We ran r²SCAN with half a core hole on an O atom (of a hydroxyl; neighbours Ga at 1.87 Å (which has 4 O), Ga at 1.98 Å (5 O); H at 0.967 Å; 0.97 Å from the defect) at interstitial H (charge +1; as a hydroxyl; nearest metals Ga at 2.4 Å, Ga at 2.4 Å, Ga at 2.8 Å, Ga at 3.0 Å and Ga at 3.3 Å) in Ga2O3 in the amorphous state (remark: such values missed their lab check; a learned potential made the glass) and found that its shift of the onset of the O K-edge absorption (relative to the same atom without the defect) is 2.60 eV and its shift of the centroid of the O K-edge absorption (relative to the same atom without the defect) is 1.35 eV.
We ran r²SCAN+rVV10 on a 4-atom Bi cluster on bare Si(100), with buckled dimers (p(2×2)) (lowest form found, unreacted with the surface) (remark: this method missed its lab check) and found that its binding energy per atom against isolated adatoms (positive if bound) is 0.52 eV, its energy to detach one atom as an isolated adatom is 0.52 eV, its binding energy per atom against free atoms (positive if bound) is 3.25 eV and its energy to split into adsorbed clusters of 2 and 2 atoms is -0.75 eV.
We ran HSE06 on Hf-site Ta in HZO in Pc (polar orthorhombic phase, Hf and Zr in alternate (001) planes, charge -1, spin 1, about C1 symmetry, nucleus: Zr with 7 O at 2.05 to 2.33 Å, 3.36 Å from the atom with the most spin) (remark: not checked against measurements) and found that its quadrupole coupling eQVzz/h of ⁹¹Zr is 19.0 MHz and its field-gradient asymmetry η is 0.77.
We ran G0W0@ωB97X-D3(BJ)//ωB97X-D3(BJ) on gaseous CH3CO (name: acetyl radical) (remark: not checked against measurements) and found that its binding energy of occupied level 7 (counted from the highest, with levels of like energy grouped) is 16.5 eV, its binding energy of occupied level 8 (counted from the highest, with levels of like energy grouped) is 18.1 eV, its binding energy of occupied level 9 (counted from the highest, with levels of like energy grouped) is 18.8 eV, its binding energy of occupied level 10 (counted from the highest, with levels of like energy grouped) is 24.7 eV and its binding energy of occupied level 11 (counted from the highest, with levels of like energy grouped) is 33.5 eV.
When N2H4* → NH2NH* + H* on Cp-precovered Ir(111) (1.9 Cp/nm²) (1.61 nm² surface supercell) is calculated with rev-vdW-DF2 (remark: not checked against measurements; the layer has a lower arrangement that the search missed), the reaction energy (each species adsorbed separately) is -0.22 eV.
When gaseous MnOCl2 (name: dichlorooxomanganese) is calculated with G0W0@ωB97X-D3(BJ)//ωB97X-D3(BJ) (remark: not checked against measurements), the binding energy of occupied level 19 (counted from the highest, with levels of like energy grouped) is 15.9 eV, the binding energy of occupied level 20 (counted from the highest, with levels of like energy grouped) is 25.3 eV, the binding energy of occupied level 21 (counted from the highest, with levels of like energy grouped) is 29.5 eV and the binding energy of occupied level 22 (counted from the highest, with levels of like energy grouped) is 30.2 eV.
When Ge_3≡Ge• plus SH near the Ge(001) interface with Al2O3 (0.5 Å deep in Ge, interface 2, bottom Ge(001)/Al2O3 interface) is calculated with r2SCAN (remark: one site in one model; the site was built around H, so may be tight; a lower structure may be missing; not checked against measurements), the binding energy (positive if bound) relative to a free SH radical (charge 0 before and after) is 1.94 eV, the binding energy (positive if bound) relative to a free SH radical (Fermi level at the VBM of Ge) is 1.81 eV, the binding energy (positive if bound) relative to a free SH radical (Fermi level at mid-gap of Ge) is 1.68 eV and the binding energy (positive if bound) relative to a free SH radical (Fermi level at the CBM of Ge) is 1.55 eV.
When a Si dangling bond (backed by two O and one Si) near the interface of SiO2 on Si(111) (1.4 Å into the amorphous SiO2 from interface 1, total charge +1, reaction: Si-H → bare Si + H in a nearby bond) is calculated with HSE06 (remark: one path at one site in one model; this method missed its lab check), the reverse barrier is 0.47 eV.
When Fe on Hf's site in monoclinic HfO2 in P21/c is calculated with r2SCAN (remark: this charge state isn't settled), the distance from the Fe atom to its nearest neighbour, O (charge -3) is 2.11 Å and the displacement of the Fe atom from the lattice site (charge -3) is 0.06 Å.
When B hopping between interstitial positions in zirconium disilicide in Cmcm (minimum-energy state with B replacing and expelling an Si atom, at the highest saddle for diffusion within the (010) plane, 2 Si and 1 Zr around B, displaced host Si) is calculated with r2SCAN, the Bader charge of B is -1.60 e and the Bader volume of B is 13.7 Å³.
We ran PBEsol on hydrogen at the Σ27 (115)[1-10] symmetric tilt boundary in face-centered cubic copper (area per solute atom of 1.00 nm²) (remark: the same calculation in r2SCAN missed its lab check) and found that its segregation energy from an interstitial site in bulk Cu (negative if bound) (most stable site) is -0.13 eV.
When N-site O paired with Al-site Si in wurtzite aluminum nitride (charge -1, spin 1/2, about Cs symmetry, nucleus: N with 3 Al at 1.88 to 1.91 Å and 1 Si at 1.96 Å, 1.96 Å from the atom with the most spin, mean of 2 alike) is calculated with r²SCAN on HSE06 geometries (remark: in a test radical the isotropic part was over 25% off the all-electron value), the isotropic ¹⁴N hyperfine coupling a is 36.3 MHz and the axial ¹⁴N hyperfine coupling b (A∥ = a + 2b) is 2.12 MHz.
We ran harmonic transition-state theory on r²SCAN+rVV10//rev-vdW-DF2 on the reaction Al(CH3)F* → AlF* + CH3* on Pt(111) (remark: the same calculation in rev-vdW-DF2 missed its lab check on barriers) and found that its log10 of the backward rate constant in s⁻¹ (300 °C, per site at unit coverages) is 8.8.
We ran HSE06 on Ga-site Cd in hexagonal gallium nitride (charge 0, spin 1/2, about Cs symmetry, nucleus: Ga with 4 N at 1.93 to 1.94 Å, 1.94 Å from the atom with the most spin, mean of 2 alike) (remark: the isotropic part lacks core polarization) and found that its isotropic ⁶⁹Ga hyperfine coupling a is -94.3 MHz and its axial ⁶⁹Ga hyperfine coupling b (A∥ = a + 2b) is 1.49 MHz.
When interstitial H (0.9 Å outside the electrode's outer plane; nearest its centre are H at 0.0 Å, Ti at 1.9 Å and Ti at 2.0 Å) in a stack of monoclinic HfO2(001) between TiN(111) electrodes is calculated with PBEsol on r²SCAN geometries (remark: atoms' shifts narrowly missed their lab check; one small model of the interface), the initial-state Ti 2p binding-energy shift caused by the defect (one atom 1.9 Å from the defect's centre) is 0.05 eV, the initial-state Ti 2p binding-energy shift caused by the defect (one atom 2.0 Å from the defect's centre) is -0.01 eV, the initial-state Ti 2p binding-energy shift caused by the defect (one atom 2.1 Å from the defect's centre) is 0.07 eV, the initial-state O 1s binding-energy shift caused by the defect (mean over 2 atoms 2.4 Å from the defect's centre) is -0.02 eV, the initial-state Hf 4f binding-energy shift caused by the defect (one atom 2.5 Å from the defect's centre) is 0.14 eV and the initial-state N 1s binding-energy shift caused by the defect (one atom 2.6 Å from the defect's centre) is 0.02 eV.
When thermal atomic layer deposition of ruthenium on Ru(10-11) with Ru(C6H6)(CHD) as precursor and HCOOH as co-reactant (doses: 10 Pa for 2 s then 100 Pa for 10 s, with 5 s purges, chd: 1,3-cyclohexadiene) is calculated with a mean-field microkinetic model on rev-vdW-DF2 (worse than guessing on published processes) (remark: this model missed its lab check; the model has no sink for the precursor's carbon, so any that stays limits growth; the precursor may go on decomposing, so the real window may end far lower; the film may be impure), the lowest temperature of the ALD window (scanned from 50 to 400 °C) is 325 °C.
We ran r²SCAN+rVV10 on polar orthorhombic (Pca21) HfO2 with La on 6.25% of the cation sites and compensating vacancies on 1.56% of the O sites ((111) film at +1% biaxial strain, one quasi-random Hf30La2O63 cell, uniform polarization reversal with the polar and spacer layers swapping roles) (remark: this method missed its lab check; real films switch at far lower fields) and found that its intrinsic coercive field from the path's steepest slope (forward) is 15.2 MV/cm and its intrinsic coercive field from the path's steepest slope (backward) is 11.4 MV/cm.
We ran r²SCAN+rVV10 on polar orthorhombic (Pca21) HfO2 with Cr on 12.5% of the cation sites and compensating vacancies on 3.12% of the O sites (stress-free, one quasi-random Hf28Cr4O62 cell, uniform polarization reversal with the polar and spacer layers swapping roles) (remark: this method missed its lab check; another path to the same state is lower; real films switch at far lower fields) and found that its intrinsic coercive field from the path's steepest slope (forward) is 16.9 MV/cm and its intrinsic coercive field from the path's steepest slope (backward) is 15.7 MV/cm.
When an In atom (bonded to 5 O; to 6 O without the defect; 3.92 Å from the defect) at an O vacancy holding two H (charge +2; as one H on metal and a hydroxyl; the missing O was bonded to 1 In and 2 Ga; nearest metals Ga at 1.8 Å, Ga at 2.0 Å, In at 2.6 Å, In at 3.3 Å and In at 3.3 Å) in amorphous indium-gallium oxide (2:1 In:Ga) is calculated with r2SCAN (remark: not checked against measurements; a learned potential made the glass; includes a lasting rearrangement of the glass; without the cell's charged background, about 0.2 eV higher per unit of positive charge; with the core hole its sign may differ), the initial-state In 1s binding-energy shift (relative to its element's mean in the defect-free film) is 0.11 eV and the initial-state In 1s binding-energy shift (relative to the same atom without the defect) is 0.32 eV.
When a Zn atom (bonded to 4 O and 1 H; to 5 O without the defect; 2.20 Å from the defect) at an O vacancy with one H 2.9 Å away (charge -1; as H on metal; the missing O was bonded to 3 Ga; the metals nearest to the vacant site are Ga at 1.5 Å, Ga at 1.6 Å, Ga at 2.1 Å, Ga at 3.1 Å and Ga at 3.5 Å) in amorphous gallium-zinc oxide (5:1 Ga:Zn) is calculated with r2SCAN (remark: not checked against measurements; a learned potential made the glass; metals trap two of the electrons; without the cell's charged background, about 0.2 eV higher per unit of positive charge; with the core hole its sign may differ), the initial-state Zn 1s binding-energy shift (relative to its element's mean in the defect-free film) is 0.11 eV and the initial-state Zn 1s binding-energy shift (relative to the same atom without the defect) is 0.23 eV.
We ran HSE06-D3(BJ)//r²SCAN+rVV10 on the etch step (*Ge)Ge(OH)3 + H2O(g) + NH3(g) → *GeH + Ge(OH)4(g) + NH3(g) (H2O breaking the last Ge-Ge back bond, with NH3 as the proton's relay; once the site has reacted with 2 H2O) on (111)-oriented germanium in which every top surface atom carries one H atom (1.25 nm² supercell) (remark: its k-points omit Γ, so the gap may be too wide) and found that its calculated gap of the thin slab with its surface states (before the step) is 1.86 eV, its highest occupied level of the slab (before the step, relative to vacuum) is -4.91 eV and its lowest unoccupied level of the slab (before the step, relative to vacuum) is -3.05 eV.
When SiGe cluster model Ge(SiH3)3-H undergoing Ge-H oxidation by H2SO5 in water (concerted oxidation pathway, 3 extra explicit waters, 1 mol L⁻¹ pre-associated etchant) is calculated with ωB97M-V/C-PCM//B3LYP-D4 (remark: this method missed its lab check; probably too high, as this functional overestimates saddles with a long O-O bond), the Gibbs energy of the transition state relative to the separated reactants (Ge-O forms, H-O forms, Ge-H breaks, O-O breaks and 2 H transfers, 25 °C) is 137.4 kJ/mol.
When V on Ni's site in amorphous Ni50Ta50 (mean over sites) is calculated with r2SCAN (remark: a learned potential made the glass), the Bader charge of V is 0.56 e, the Bader volume of V is 11.2 Å³, the magnetic moment of V is 0.6 μB and the distance from V to its nearest atom is 2.33 Å.
When SiH* dissociation to H* and Si* on the Rh(100) surface is calculated with r²SCAN+rVV10//rev-vdW-DF2 (remark: the same calculation in rev-vdW-DF2 missed its lab check; the saddle is mainly another motion than the bond's breaking), the activation barrier from the adsorbed reactant is 0.56 eV.